Calculated properties

Hf3PtS8 (hafnium platinum sulfide) (space group C2/m), bismuth incorporated on the sulfur sublattice (site 3 of 4), substitution level 1/24 by PBEsol (remark: doubtful: it includes the strain energy of another functional's geometry) → ΔE_sub 2.43 eV
Cu3AgCd2I8 (copper silver cadmium iodide) (space group C2) by HLE16 → harmonic mean of the directional hole effective masses 1.152 m0
Zr2Ge (zirconium germanide) (space group I4/mcm) by r2SCAN → density of states N(E) averaged over approximately E_F ± 0.2 eV 0.454 states/eV per atom
ordered Mg0.5Cd0.5S (space group Pmc21) by LDA → computed bandgap energy 1.96 eV
Fe8Co2Ni5Pt (space group Fmm2), close pair by PBEsol → density of states N(E) averaged over approximately E_F ± 0.4 eV 1.030 states/eV per atom, spin polarization around the Fermi energy -23.18 %, total magnetic moment per cell 54.14 Bohr magnetons, maximum local spin moment 2.631 Bohr magnetons, defect pairing energy (negative when pairing is favourable) 0.060 eV
SnGe5Te6 (space group Pm), neutral tellurium interstitial, 24-atom supercell, referenced to the pure elements by SOGGA11 (remark: doubtful: it includes the strain energy of another functional's geometry) → formation energy 1.28 eV
Ca6Si2SO (space group C2/m) by PBEsol → cell volume per atom 23.7 Å3/atom
L21 Co2MnGe, aluminum incorporated on the manganese sublattice, x_Al = 12.5% by PBEsol → density of states N(E) averaged over approximately E_F ± 0.4 eV 0.401 states/eV per atom, spin polarization around the Fermi energy 58.24 %, total magnetic moment per cell 36 Bohr magnetons, maximum local spin moment 3.009 Bohr magnetons
Sr-Au-In compound SrAuIn (space group Pnma), (010) facet, t_film = 7.1 Å by r2SCAN → density of states N(E) averaged over approximately E_F ± 0.2 eV 0.782 states/eV per atom
Nb-V-Ga compound NbV2Ga2 (space group C2/m) by vdW-DF-C09 → computed bandgap energy 0.00 eV
CsLiTlBi (space group R3m), Sn substituting for Bi, 1 in 8 by MACE-MPA-0 (machine-learned potential) → ΔE_sub 0.67 eV
Ag3FeC6N6 (space group P-31m), boron incorporated on the carbon sublattice, substitution level 1/12 by r2SCAN (remark: doubtful: it includes the strain energy of another functional's geometry) → ΔE_sub 1.01 eV
ordered Sc0.8In0.2N (space group R-3m) by r2SCAN → lattice parameter along the a axis 3.219 angstrom, lattice parameter c 39.15 angstrom
AlInAsSb(11-20) surface (space group R3m), t_film = 4.3 Å by HISS (remark: doubtful: it includes the strain energy of another functional's geometry) → surface formation energy 0.47 J/m^2
Te2Se (space group P63mc), 2D slab, N = 2 layers by r2SCAN+D3(BJ) → average electron effective mass 0.10 m0
MgZr3O (magnesium zirconium oxide) (space group Pm-3m), neutral magnesium vacancy, 35 atoms per supercell by r2SCAN → average outward breathing displacement of the defect's nearest neighbours 0.009 angstrom, max. displacement of host atoms 0.026 angstrom
C2NH8Br (space group P21/m), selenium incorporated on the bromine sublattice, substitution level 1/4 by HSE06+D3 → lattice parameter along the a axis 4.504 angstrom, lattice parameter b 6.163 angstrom, lattice parameter c 8.390 angstrom, average bond length at the dopant site (3 nearest neighbors) 2.345 angstrom, change in cell volume per atom 1.163 %
Pb3S2Se (space group C2/c), iodine incorporated on the selenium sublattice, substitution level 1/6 by optB88-vdW (remark: doubtful: it includes the strain energy of another functional's geometry) → ΔE_sub 0.05 eV
Ba4TaRu3O12 (space group R-3m), neutral Ba vacancy (site 1 of 2), 40-atom cell by r2SCAN+D3(BJ) → density of states N(E) averaged over approximately E_F ± 0.4 eV 0.284 states/eV per atom, spin polarization around the Fermi energy -58.00 %, total magnetic moment per cell 7.992 Bohr magnetons, maximum local spin moment 1.423 Bohr magnetons
CsAc2F7 (cesium actinium fluoride) (space group Cmmm), (100) facet, t_film = 3.9 Å by HSE06 → surface formation energy 0.40 J/m^2
CdMnBr4 (cadmium manganese bromide) (space group R-3m), iron incorporated on the manganese sublattice, substitution level 1/4 by BEEF-vdW → total magnetic moment per cell 19 Bohr magnetons, maximum local spin moment 4.482 Bohr magnetons
hexagonal ZrO (space group P-62m), (10-10) surface, 16.7 Å film by HSE06 (remark: doubtful: it includes the strain energy of another functional's geometry) → surface formation energy 2.53 J/m^2
In2Te5(I), tin incorporated on the tellurium sublattice (site 1 of 5), x_Sn = 10% by r2SCAN+D3(BJ) → computed energy gap between occupied and unoccupied states 0.048 eV
MnGaGe (manganese gallium germanide) (space group P4/nmm), rhenium incorporated on the gallium sublattice, substitution level 1/8 by r2SCAN+rVV10 → density of states N(E) averaged over approximately E_F ± 0.4 eV 0.413 states/eV per atom, spin polarization around the Fermi energy -13.02 %, total magnetic moment per cell 24.79 Bohr magnetons, maximum local spin moment 3.385 Bohr magnetons